Simulation summary

## the gas-phase dissociative electron attachment e⁻ + Si3H8 → SiH(SiH3)2 + H⁻
CCSD(T)//ωB97X-D3(BJ) results
remark: not checked against measurements
0 K thermochemical threshold energy: 2.95 eV

## otherwise bare Si(001)-2×1 surface with rebonded SB-type steps, reaction Br* + H* → HBr(g) (recombinative desorption) at two neighbouring rebonded atoms at a step's foot (Si-Br and Si-H), surface supercell of 4.73 nm²
HSE06-D3(BJ)//r2SCAN+rVV10 results
remark: not checked against measurements; a structure isn't fully relaxed; other bonds change too; the steps were kept buckled, though a level form with spins is lower in some methods
reaction energy ΔEr to the isolated products: 3.20 eV

## the gas-phase reaction NbMe5 + H2O → NbMe4(OH) + CH4
transition-state theory on ωB97M(2)//PBE0-D3(BJ) results
remark: not checked against measurements; the barrier from the reactants' complex may be much higher
log10 of the reaction frequency per molecule (s⁻¹) in 100 Pa of co-reactant at 200 °C: -0.1
log10 of the reaction frequency per molecule (s⁻¹) in 100 Pa of co-reactant at 300 °C: 0.3
log10 of the reaction frequency per molecule (s⁻¹) in 100 Pa of co-reactant at 400 °C: 0.6

## a shorted capacitor of polar (Pca21) Hf0.5Zr0.5O2 (001) between Ta-ended TaN(111) electrodes, 8 cation planes thick, ordered alloy, rock-salt TaN strained to fit the film, abrupt single-domain model, polarization counted from cubic fluorite
PBEsol on r2SCAN+rVV10 geometries results
remark: the same calculation in HSE06 missed its lab check; an electrode reconstructed
electron Schottky barrier height with polarization pointing away from the interface: 0.89 eV
electron barrier height for polarization directed toward the interface: 1.46 eV
Schottky barrier for holes ΦBp (P away from the contact): 3.17 eV
hole barrier Φh at the interface with positive bound polarization charge: 2.60 eV

## unsupported 6-cation-layer Hf0.5Zr0.5O2 (001) slab cleaved from the tetragonal P42/nmc phase, 2 H2O adsorbed on each side of the slab per 26 Å² cell, Hf and Zr on alternating planes, indexed to a 3.6 × 3.6 × 5.2 Å bulk cell
r2SCAN+rVV10 results
remark: not checked against measurements; it may have no barrier to the lower form; only metastable
avg. M–OH bond length (surface OH, bound to 2 cations): 2.21 Å
mean Bader charge qB of surface OH species shared by 2 metal centres: -0.70 e
mean d(M–H2O) for surface H2O bonded to 1 cation: 2.35 Å
average q_Bader of surface H2O bound to 1 cation: 0.01 e

## α-cristobalite SiO2(101) with 4.9 Si-CH3 per nm², C atom (in CO2; bonded to 2 O, and to C of the surface) of reacted CO2 (turned into C2H3O2 (with CH3 from the slab, on Si)), coverage 0.61 per nm²
PBEsol ΔSCF on r2SCAN+rVV10 geometries results
remark: its lab check passed, but had no case like this; other products may be lower; less sure, as electrons probably drifted into a level that the hole pulls down
C 1s BE (vs. E_vac of the adsorbate-free surface, one-point calibration to experiment): 293.90 eV

## bare ruthenium(0001), MoCl5 adsorbed on a full inhibitor layer of butylphosphonic acid (bound by BuPO3H2 → PC4H10O3* + ½ H2; 5.7 per nm²), less one molecule per cell,, supercell area of 1.57 nm²
r2SCAN+rVV10 results
remark: not checked against measurements; the adsorbed precursor is ionized, so this holds only at about one per cell; the reference layer relaxed to a lower form
adsorption energy for molecular (undissociated) adsorption, negative if favourable: -1.94 eV

## amorphous InGaZnO4 (cooled at 270 K/ps), O atom (bonded to 3 In; 2.25 Å from the defect) at an O vacancy (charge +2; the missing O was bonded to 3 In and 1 Ga; nearest metals In at 2.0 Å, In at 2.2 Å, Ga at 2.8 Å, In at 2.8 Å and In at 3.5 Å)
HSE06 on r2SCAN geometries results
remark: such values missed their lab check; a learned potential made the glass; the structure isn't a minimum in HSE06; includes a lasting rearrangement of the glass
¹⁷O quadrupole coupling constant (C_Q): 5.97 MHz

## In-Ga-Zn oxide (amorphous, 2:2:1 metal atomic ratio), O atom (bonded to 3 In; 3.63 Å from the defect) at interstitial H (charge -1; as a hydroxyl; nearest metals Ga at 2.3 Å, Ga at 2.8 Å, In at 2.9 Å, Zn at 2.9 Å and In at 3.3 Å)
r2SCAN results
remark: such values missed their lab check; a learned potential made the glass; metals trap two of the electrons, and in HSE06 such forms are almost never as stable as charge +1; includes a lasting rearrangement of the glass
¹⁷O quadrupole coupling constant (C_Q): 3.92 MHz
asymmetry parameter η of the electric field gradient tensor: 0.17

## monoclinic O2Zr [P21/c, no. 14], hydrogen interstitial, defect charge of +1
r2SCAN results
remark: such values missed their lab check
initial-state O 1s core-level binding energy shift relative to the pristine crystal for an atom 2.9 Å from the defect center: 0.16 eV
initial-state O 1s core-level binding energy shift relative to the pristine crystal for an atom 3.2 Å from the defect center: 0.13 eV
initial-state O 1s core-level binding energy shift relative to the pristine crystal for an atom 3.8 Å from the defect center: 0.29 eV
initial-state O 1s core-level binding energy shift relative to the pristine crystal for an atom 4.2 Å from the defect center: 0.31 eV
initial-state O 1s core-level binding energy shift relative to the pristine crystal for an atom 4.6 Å from the defect center: 0.31 eV

## the gas-phase dissociative ionization e⁻ + PH2(SH) → PH2⁺ + SH + 2 e⁻
r2SCAN-D4//ωB97X-D3(BJ) results
remark: not checked against measurements
0 K thermochemical threshold energy: 12.85 eV

## aqueous [Ir(NH3)(H2O)5]⁴⁺, octahedral, doublet
ωB97M-V/SMD//B3LYP-D4 with no outer waters results
Wiberg bond order of the Ir–NH3 bond: 0.57
WBI_min(Ir–OH2): 0.34
largest Ir–O(water) Wiberg bond index: 0.52

## polar orthorhombic (Pca21) ZrO2 with La on 3.12% of the cation sites, Al on 3.12% of the cation sites and compensating vacancies on 1.56% of the O sites, stress-free, one quasi-random Zr30LaAlO63 cell, lowest unconstrained path found for polarization reversal in 32 formula units
PBEsol results
remark: not checked against measurements
energy barrier for polarization reversal: 20.6 meV per formula unit

## the gas-phase reaction Ga(OEt) → Ga(OH) + C2H4
transition-state theory on ωB97M(2)//PBE0-D3(BJ) results
remark: not checked against measurements
log10 of the high-pressure-limit unimolecular rate constant k∞ in s⁻¹ at 200 °C: -16.2
log10 of the high-pressure-limit unimolecular rate constant k∞ in s⁻¹ at 300 °C: -10.9
log10 of the high-pressure-limit unimolecular rate constant k∞ in s⁻¹ at 400 °C: -7.2

## beta-Ga2O3, chlorine substituting for oxygen, 3-fold O site (2 Ga_oct neighbors), q = +1, no phonon-carrier scattering, n_def = 1e20 cm⁻³, isotropic average
PBEsol (partly with r2SCAN force constants) + T-matrix and Boltzmann transport results
remark: the same calculation in r2SCAN missed its lab check on dopants that give free carriers; the defect's scattering is probably a little low
κL (300 K, defect IFC perturbation only): 15.3 W m⁻¹ K⁻¹

## amorphous Al2O3 with 7.2 OH per nm², reaction SiH4 → SiH3* + H*, 1.11 nm² cell, gas at 10 Pa
transition-state theory on ωB97M-V//r2SCAN+rVV10 results
remark: r2SCAN+rVV10 missed its lab check on sticking probabilities; includes a surface proton's move; one patch of a glass that a learned potential made; the slab has a lower form; with estimated vibrations
log10 of the surface reaction rate constant relative to the adsorbed state, k in s⁻¹, T = 250 °C: -0.1

## Cu_Al at the Σ5 (210)[001] STGB in L1₂ Al3Sc, Al-site substitution, d = 2.2 Å from the GB plane, GB area per solute 1.12 nm²
r2SCAN results
remark: not checked against measurements
E_seg relative to a substitutional site in bulk Al3Sc (negative if bound): -0.42 eV

## Gd-substituted polar orthorhombic HfO2 with Gd on 6.25% of cation sites and 1.56% of the O sites vacant to compensate it, (111) film, 0% biaxial strain, one Hf30Gd2O63 SQS
r2SCAN+rVV10 results
remark: not checked against measurements
unit-cell parameter a: 5.246 Å
lattice parameter b: 5.038 Å
c-axis length: 5.082 Å

## (0001) face of bare cobalt, ordered monolayer of the phosphonic acid C4H11O3P (R-PO(OH)2 → RPO3* + H2, R = butyl)
rev-vdW-DF2 results
remark: this kind of calculation missed its lab check
packing density with the lowest energy per molecule among 3.17, 3.81 and 4.76: 4.76 molecules/nm²

## the gas-phase reaction Ti(NEt2)4 + SiH4 → TiH(NEt2)3 + SiH3(NEt2)
ωB97M-V//PBE0-D3(BJ) results
remark: not checked against measurements
enthalpy of reaction at 298 K: 43.5 kJ/mol
ΔG (298 K, 1 bar): 28 kJ/mol
ΔG (500 K, 1 bar): 18 kJ/mol
ΔG (700 K, 1 bar): 8 kJ/mol

## one ruthenium atom on an unsupported 1H-phase NbS2 monolayer with one sulfur vacancy on the upper side
rev-vdW-DF2 results
remark: the same calculation in r2SCAN+rVV10 missed its lab check
maximum binding energy over all sites, relative to the free atom (positive = bound): 5.78 eV
transition-state energy relative to the isolated atom, for passage through the sheet: -3.92 eV
energy relative to bulk Ru at its deepest site: 1.38 eV
energy relative to bulk Ru at the transition state for passing through: 3.24 eV
ΔE at the most stable site, relative to an adatom on the defect-free sheet: -0.29 eV
energy difference between the penetration transition state and an adatom on the pristine sheet, positive if the transition state is higher: 1.57 eV

## 4H-SiC(0001) surface with one OH bonded to each topmost Si atom, surface O atom (bonded to H and Si, and to Hf of the adsorbate; donating an H bond to O; level with the adsorbate-free surface's top heavy atom; one of 2 alike) beside the adsorbed product of the step O-H* + Hf(NMe2)4 → O-Hf(NMe2)3* + HNMe2, surface coverage 1.02 nm⁻²
r2SCAN on r2SCAN+rVV10 geometries results
remark: an idealized termination; the product may have lower forms
ground-state partial charge on O from Bader analysis: -1.50 e
final-state partial charge on O from Bader analysis, including the charge of the core hole: -0.94 e
highest minus lowest initial-state O 1s core-level shift (CLS) among like atoms: 0.17 eV

## the reaction SiH3SiH2SiH2* → SiH3SiH2* + SiH2* on Si-terminated MnP-type RhSi(011) (axes b < a < c)
optB88-vdW//rev-vdW-DF2 results
remark: the same calculation in rev-vdW-DF2 missed its lab check; the saddle has no imaginary mode on a rigid slab
reaction barrier measured from the adsorbed reactant: 0.47 eV

## transition state of the gas-phase ligand exchange IrF6 + SiH3N(CH3)2 → Ir(N(CH3)2)F5 + SiH3F, quartet path
ωB97X-D3(BJ) results
abs(ν_imag): 158 cm^-1
q_Hirshfeld (first reactant fragment): -0.36 e
net unpaired spin population on the atoms from the first reactant: 1.97

## c-In2O3, cobalt substituting for indium, indium site of S6 point symmetry, uncharged, [defect] = 1 × 10²⁶ m⁻³
PBEsol (partly with r2SCAN force constants) + T-matrix and Boltzmann transport results
remark: the same calculation in r2SCAN missed its lab check
lattice thermal conductivity at 300 K with a boundary scattering length of 20 nm: 3.43 W m⁻¹ K⁻¹
lattice thermal conductivity at 300 K with a boundary scattering length of 100 nm: 5.73 W m⁻¹ K⁻¹
lattice thermal conductivity at 300 K with a boundary scattering length of 1000 nm: 9.65 W m⁻¹ K⁻¹

## polar orthorhombic (Pca21) HfO2 with Al on 12.5% of the cation sites, Ce on 6.25% of the cation sites and compensating vacancies on 3.12% of the O sites, stress-free, one quasi-random Hf26Al4Ce2O62 cell, uniform polarization reversal with oxygen crossing the cation planes, through Pbcm
r2SCAN+rVV10 results
remark: this method missed its lab check; real films switch at far lower fields
Ec,int from the path's maximum slope, forward direction: 17.7 MV/cm
intrinsic Ec from the steepest slope of the path (backward): 17.9 MV/cm

## Al8CaCu4 [I4/mmm, no. 139], r²SCAN geometry
HSE06 + Boltzmann transport with a constant mean free path results
remark: not checked against measurements
relative resistivity change in a transverse magnetic field (orbital effect, averaged over three axes, B times mean free path of 100 T nm): 4.0 %
relative resistivity change in a transverse magnetic field (orbital effect, averaged over three axes, B times mean free path of 1000 T nm): 90 %
longitudinal orbital MR ratio [ρ(B) − ρ(0)]/ρ(0) at Bℓ = 100 T nm, three-axis mean: 1.6 %
longitudinal orbital MR ratio [ρ(B) − ρ(0)]/ρ(0) at Bℓ = 1000 T nm, three-axis mean: 19 %

## In-Ga-Zn oxide (amorphous, 2:3:1 metal atomic ratio), In atom (bonded to 6 O; 3.75 Å from the defect) at interstitial H (charge +1; as a hydroxyl; nearest metals Ga at 2.4 Å, Zn at 2.8 Å, In at 2.8 Å, In at 3.4 Å and In at 3.5 Å)
HSE06 on r2SCAN geometries results
remark: such values missed their lab check, which had only other elements; a learned potential made the glass
quadrupole coupling constant C_Q of ¹¹⁵In: -325 MHz

## free-standing pristine monolayer 1H-WS2
HSE06+rVV10 on r2SCAN+rVV10 geometries results
ε_HOMO relative to E_vac: -6.19 eV
bottom empty electronic level, measured from the vacuum level: -3.83 eV

## dissociative electron ionisation of an isolated FSO3H molecule into SO2(OH)⁺, atomic fluorine and 2 outgoing electrons, parent molecule: fluorosulfonic acid
CCSD(T)//ωB97X-D3(BJ) results
remark: not checked against measurements
0 K thermochemical threshold energy: 14.08 eV

## amorphous In-Zn-O with In:Zn = 5:1, Zn atom (neighbours O at 1.92, 1.93 and 1.95 Å; nearest metal In at 2.92 Å; 2.06 Å from the defect) at an O vacancy (charge +1; the missing O was bonded to 1 In and 2 Zn; nearest metals In at 1.7 Å, Zn at 2.1 Å, Zn at 2.7 Å, In at 3.6 Å and In at 3.6 Å)
HSE06 on r2SCAN geometries results
remark: a learned potential made the glass; this form is never the stable one in HSE06
atomic s spin population ρs in the PAW sphere: 0.010 electrons
p contribution to the atom's net spin in its projector augmented-wave (PAW) sphere: 0.028 electrons
nd↑ − nd↓ in the atom's PAW sphere: 0.014 electrons

## Cu [Fm-3m, no. 225], B-N interstitial pair, 108-site supercell, B–N distance 1.44 Å, 2 shared host neighbors, B coordinated by 6 Cu and N by 6 Cu
r2SCAN results
remark: not checked against measurements; the lone B has another site of nearly the same energy
Eb (positive if bound): 0.297 eV